M11-L predicts that LiVSe2 (space group R3m) (-0.75% biaxial strain in the (0001) plane) has a harmonic average of the effective mass of holes over crystal directions of 1.725 m_0.
PBEsol gives rhombohedral CrBiTe2 (space group R-3m, No. 166) (external pressure of 4.5 GPa) a D(E) averaged from about 0.4 eV below to about 0.4 eV above E_F of 0.511 states/eV per atom.
r²SCAN gives γ-germanium nitride ((110) plane strained biaxially by -1.6%) an electron band mass of 0.34 m_0.
r²SCAN gives InLaPd2 (space group R-3m) a R at 589 nm of 47.01 %, an index of refraction n for 589 nm light of 2.149, an extinction coefficient at 589 nm of 2.511, an index of refraction n for 193 nm light of 1.259 and an extinction coefficient at 193 nm of 1.747.